tetragonal HfO2(100) surface (slab thickness = 5.4 Å) was studied in HSE06@PBE, where its ionization potential equals 5.9 eV.

Within DFT-r2SCAN, a neutral missing S atom (site 1 of 3) in 9R-ZnS in R3m (sulfur-rich, 24 atoms/cell) (remark: doubtful: it includes the strain energy of another functional's geometry) is found to have a formation energy of 4.3 eV.

Li3Ag2F5 in Immm was studied in SevenNet-0 (machine-learned potential) (remark: doubtful: it relaxed to a cell whose proportions differ from the given one's by over 8%), where its volume equals 12 Å³ per atom.

monoclinic NaOH(010) surface (slab thickness = 8.4 Å) was studied in SCAN (remark: doubtful: it includes the strain energy of another functional's geometry), where its surface energy equals 0.5 J/m².

Within PET-MAD-S 1.6 (machine-learned potential), tetragonal Os2LuSi2(100) surface in I4/mmm (slab thickness = 6.2 Å) is found to have a surface energy of 2.6 J/m².

Within DFT-PBE, tetragonal In8Ag3Ni in P422 is found to have a volume of 22 Å³ per atom.

Within DFT-PBE, monoclinic CSi4 in C2/m is found to have a shortest distance between two atoms of 1.439 Å.

anti-CdI2-type Ti2O(10-10) surface in P-3m1 (slab thickness = 7.7 Å) was studied in DFT (LDA), where its work function equals 3.4 eV.